Calculated properties

With ωB97X-D3(BJ), we obtain for gaseous ZrMeF3⁺ (doublet, cation of: trifluoro(methyl)zirconium) a Hirshfeld charge on Zr of 1.21 e, a methyl ligand charge (Hirshfeld) of 0.38 e, a Hirshfeld charge per F atom of -0.20 e, a Hirshfeld atomic spin population of zirconium of 0.21, a Hirshfeld-partitioned spin population of the methyl fragment of 0.79 and a Hirshfeld spin density on each fluorine atom of 0.00. With ωB97X-D3(BJ), we obtain for gaseous ZrF2Cl2 (name: dichlorodifluorozirconium) a Hirshfeld charge on Zr of 0.85 e, a Hirshfeld charge per F atom of -0.25 e and a Hirshfeld charge per Cl atom of -0.18 e. Calculations on gaseous ZrOF⁻ (singlet, anion of: fluorooxozirconium) with ωB97X-D3(BJ) yield a Hirshfeld charge on Zr of -0.09 e, a Hirshfeld charge on O of -0.56 e and a Hirshfeld charge on F of -0.35 e. Calculations on gaseous ZrCl4(NCMe)⁺ (doublet, cation of: (acetonitrile)tetrachlorozirconium) with ωB97X-D3(BJ) yield a Hirshfeld charge on Zr of 0.68 e, a least positive Hirshfeld charge at a single Cl center of -0.08 e, a highest q_Hirshfeld among the Cl atoms of 0.07 e, a Hirshfeld charge on the acetonitrile ligand of 0.38 e, a Hirshfeld atomic spin population of zirconium of 0.01 and a lowest spin population on an individual chlorine atom from Hirshfeld analysis of 0.00.